At the DFT (r2SCAN) level, Al6TiCo (space group P-6m2, hexagonal) shows a density of 3.582 g/cm³, a mean distance to the nearest neighbour of 2.502 Å, a lattice constant a of 4.213 Å, a lattice constant c of 8.101 Å and a mean distance from the Ti site to its 11 nearest neighbours of 2.730 Å.
According to DFT (PBEsol), TiCaBr6 (space group R-3, rhombohedral) has a density of 4.087 g/cm³, a mean distance to the nearest neighbour of 2.549 Å, a lattice constant a of 6.628 Å, a lattice constant c of 18.18 Å and a mean distance from the Br site to its first shell of neighbours of 2.501 Å.